orthorhombic K₂LaCl₅ (#62) by r²SCAN+rVV10 → bulk over shear modulus 1.76, longitudinal sound speed 3.68 km/s, transverse sound speed 2.09 km/s, mean sound speed 2.33 km/s, Debye temperature 230 K, minimum lattice thermal conductivity 0.48 W/(m K)
triclinic NH₄ZnBP₂O₈ (#2) by DFT-r2SCAN → bulk over shear modulus 2.13, longitudinal sound speed 5.26 km/s, transverse sound speed 2.82 km/s, mean sound speed 3.15 km/s, Debye temperature 431 K, minimum lattice thermal conductivity 1.3 W/(m K)
rhombohedral YInS₃ (#148) by DFT-r2SCAN → bulk over shear modulus 2.95, longitudinal sound speed 5.24 km/s, transverse sound speed 2.53 km/s, mean sound speed 2.84 km/s, Debye temperature 294 K, minimum lattice thermal conductivity 0.69 W/(m K)
K3Mn4F12 (Im-3m) by r²SCAN+U (remark: metallic, and in good metals electrons carry most of the heat) → bulk over shear modulus 2.57, longitudinal sound speed 6.00 km/s, transverse sound speed 3.04 km/s, mean sound speed 3.40 km/s, Debye temperature 414 K, minimum lattice thermal conductivity 1.1 W/(m K)
Rb2ZnSi2O6 (C2221) by DFT-r2SCAN → bulk over shear modulus 1.69, longitudinal sound speed 5.19 km/s, transverse sound speed 2.98 km/s, mean sound speed 3.31 km/s, Debye temperature 399 K, minimum lattice thermal conductivity 1.0 W/(m K)
triclinic C₂₀H₆F₈N₆O₆ (#2) by r²SCAN+rVV10 → bulk over shear modulus 2.18, longitudinal sound speed 3.33 km/s, transverse sound speed 1.78 km/s, mean sound speed 1.99 km/s, Debye temperature 269 K, minimum lattice thermal conductivity 0.80 W/(m K)
Ba3Rh7P2 (R-3m) by DFT-r2SCAN (remark: metallic, and in good metals electrons carry most of the heat) → bulk over shear modulus 2.37, longitudinal sound speed 4.18 km/s, transverse sound speed 2.17 km/s, mean sound speed 2.43 km/s, Debye temperature 270 K, minimum lattice thermal conductivity 0.66 W/(m K)
Tl2TeCl6 (Fm-3m) by r²SCAN+rVV10 → bulk over shear modulus 2.18, longitudinal sound speed 2.72 km/s, transverse sound speed 1.45 km/s, mean sound speed 1.62 km/s, Debye temperature 159 K, minimum lattice thermal conductivity 0.34 W/(m K)
orthorhombic Ba₃Si₅ (#63) by DFT-r2SCAN (remark: metallic, and in good metals electrons carry most of the heat) → bulk over shear modulus 1.55, longitudinal sound speed 4.33 km/s, transverse sound speed 2.55 km/s, mean sound speed 2.83 km/s, Debye temperature 277 K, minimum lattice thermal conductivity 0.57 W/(m K)
Ge2Te3 (R-3m) by r²SCAN+rVV10 (remark: metallic, and in good metals electrons carry most of the heat) → bulk over shear modulus 4.48, longitudinal sound speed 2.64 km/s, transverse sound speed 1.09 km/s, mean sound speed 1.24 km/s, Debye temperature 122 K, minimum lattice thermal conductivity 0.29 W/(m K)
trigonal Ca₂La₇ (#162) by DFT-r2SCAN (remark: metallic, and in good metals electrons carry most of the heat) → bulk over shear modulus 1.60, longitudinal sound speed 2.86 km/s, transverse sound speed 1.67 km/s, mean sound speed 1.86 km/s, Debye temperature 162 K, minimum lattice thermal conductivity 0.30 W/(m K)
TaNi2Te2S (P21/m) by r²SCAN+rVV10 (remark: metallic, and in good metals electrons carry most of the heat) → bulk over shear modulus 1.74, longitudinal sound speed 3.05 km/s, transverse sound speed 1.74 km/s, mean sound speed 1.93 km/s, Debye temperature 208 K, minimum lattice thermal conductivity 0.47 W/(m K)
Cu4AgAu3 (I4/mmm) by DFT-r2SCAN (remark: metallic, and in good metals electrons carry most of the heat) → bulk over shear modulus 4.58, longitudinal sound speed 3.76 km/s, transverse sound speed 1.55 km/s, mean sound speed 1.75 km/s, Debye temperature 214 K, minimum lattice thermal conductivity 0.64 W/(m K)
tetragonal NdTeCl (#129) by r²SCAN+rVV10 → bulk over shear modulus 1.97, longitudinal sound speed 4.23 km/s, transverse sound speed 2.33 km/s, mean sound speed 2.59 km/s, Debye temperature 257 K, minimum lattice thermal conductivity 0.55 W/(m K)
tetragonal Y₂ScAgO (#123) by DFT-r2SCAN (remark: metallic, and in good metals electrons carry most of the heat) → bulk over shear modulus 1.74, longitudinal sound speed 5.27 km/s, transverse sound speed 3.01 km/s, mean sound speed 3.34 km/s, Debye temperature 367 K, minimum lattice thermal conductivity 0.86 W/(m K)
Sr2Ca2Bi2Se (I4/mmm) by r²SCAN+rVV10 → bulk over shear modulus 1.58, longitudinal sound speed 3.65 km/s, transverse sound speed 2.14 km/s, mean sound speed 2.37 km/s, Debye temperature 215 K, minimum lattice thermal conductivity 0.41 W/(m K)
Au2Sn3 (P63/mmc) by DFT-r2SCAN (remark: metallic, and in good metals electrons carry most of the heat) → bulk over shear modulus 4.79, longitudinal sound speed 3.13 km/s, transverse sound speed 1.27 km/s, mean sound speed 1.43 km/s, Debye temperature 147 K, minimum lattice thermal conductivity 0.38 W/(m K)
triclinic Y₆CrGe₂S₁₄ (#1) by DFT-r2SCAN → bulk over shear modulus 2.22, longitudinal sound speed 5.06 km/s, transverse sound speed 2.69 km/s, mean sound speed 3.00 km/s, Debye temperature 323 K, minimum lattice thermal conductivity 0.76 W/(m K)
hexagonal NbCoB (#189) by DFT-r2SCAN (remark: metallic, and in good metals electrons carry most of the heat) → bulk over shear modulus 1.60, longitudinal sound speed 7.69 km/s, transverse sound speed 4.49 km/s, mean sound speed 4.98 km/s, Debye temperature 667 K, minimum lattice thermal conductivity 1.9 W/(m K)
tetragonal NaTPB (#121) by r²SCAN+rVV10 → bulk over shear modulus 2.05, longitudinal sound speed 3.90 km/s, transverse sound speed 2.12 km/s, mean sound speed 2.37 km/s, Debye temperature 328 K, minimum lattice thermal conductivity 0.98 W/(m K)
rhombohedral ZrCu₉In₂ (#166) by DFT-r2SCAN (remark: metallic, and in good metals electrons carry most of the heat) → bulk over shear modulus 2.93, longitudinal sound speed 4.72 km/s, transverse sound speed 2.29 km/s, mean sound speed 2.57 km/s, Debye temperature 317 K, minimum lattice thermal conductivity 0.89 W/(m K)
tetragonal PdGeRuO₆ (#102) by DFT-r2SCAN → bulk over shear modulus 2.28, longitudinal sound speed 7.55 km/s, transverse sound speed 3.97 km/s, mean sound speed 4.44 km/s, Debye temperature 609 K, minimum lattice thermal conductivity 1.8 W/(m K)
hexagonal HfMnC (#189) by DFT-r2SCAN (remark: metallic, and in good metals electrons carry most of the heat) → bulk over shear modulus 1.52, longitudinal sound speed 6.45 km/s, transverse sound speed 3.82 km/s, mean sound speed 4.23 km/s, Debye temperature 565 K, minimum lattice thermal conductivity 1.6 W/(m K)
Sr2MnGeSe5 (Cmc21) by r²SCAN+rVV10 (remark: metallic, and in good metals electrons carry most of the heat) → bulk over shear modulus 1.92, longitudinal sound speed 3.83 km/s, transverse sound speed 2.12 km/s, mean sound speed 2.37 km/s, Debye temperature 238 K, minimum lattice thermal conductivity 0.52 W/(m K)
rhombohedral MgRh₃Si₇ (#167) by DFT-r2SCAN (remark: metallic, and in good metals electrons carry most of the heat) → bulk over shear modulus 2.18, longitudinal sound speed 6.88 km/s, transverse sound speed 3.67 km/s, mean sound speed 4.10 km/s, Debye temperature 499 K, minimum lattice thermal conductivity 1.3 W/(m K)
monoclinic Y₆PTe₃Se₂ (#12) by r²SCAN+rVV10 (remark: metallic, and in good metals electrons carry most of the heat) → bulk over shear modulus 1.79, longitudinal sound speed 4.71 km/s, transverse sound speed 2.66 km/s, mean sound speed 2.96 km/s, Debye temperature 297 K, minimum lattice thermal conductivity 0.63 W/(m K)
trigonal LaSc(AsO₄)₂ (#164) by DFT-r2SCAN → bulk over shear modulus 2.69, longitudinal sound speed 6.06 km/s, transverse sound speed 3.02 km/s, mean sound speed 3.39 km/s, Debye temperature 412 K, minimum lattice thermal conductivity 1.1 W/(m K)
trigonal ordered Ba₀.₅Ca₀.₅AuIn (#164) by DFT-r2SCAN (remark: metallic, and in good metals electrons carry most of the heat) → bulk over shear modulus 3.06, longitudinal sound speed 2.94 km/s, transverse sound speed 1.40 km/s, mean sound speed 1.58 km/s, Debye temperature 156 K, minimum lattice thermal conductivity 0.35 W/(m K)
orthorhombic IrAu₂Zn₈ (#71) by DFT-r2SCAN (remark: metallic, and in good metals electrons carry most of the heat) → bulk over shear modulus 4.43, longitudinal sound speed 3.81 km/s, transverse sound speed 1.59 km/s, mean sound speed 1.79 km/s, Debye temperature 216 K, minimum lattice thermal conductivity 0.63 W/(m K)
orthorhombic TbAl₄ (#74) by DFT-r2SCAN (remark: metallic, and in good metals electrons carry most of the heat) → bulk over shear modulus 1.39, longitudinal sound speed 5.86 km/s, transverse sound speed 3.55 km/s, mean sound speed 3.93 km/s, Debye temperature 439 K, minimum lattice thermal conductivity 1.0 W/(m K)
orthorhombic Mg₅Pt₆Ga (#71) by DFT-r2SCAN (remark: metallic, and in good metals electrons carry most of the heat) → bulk over shear modulus 2.06, longitudinal sound speed 4.45 km/s, transverse sound speed 2.41 km/s, mean sound speed 2.69 km/s, Debye temperature 323 K, minimum lattice thermal conductivity 0.84 W/(m K)
defect chalcopyrite HgIn₂Te₄ (#82) by r²SCAN+rVV10 → bulk over shear modulus 1.95, longitudinal sound speed 2.77 km/s, transverse sound speed 1.53 km/s, mean sound speed 1.70 km/s, Debye temperature 155 K, minimum lattice thermal conductivity 0.30 W/(m K)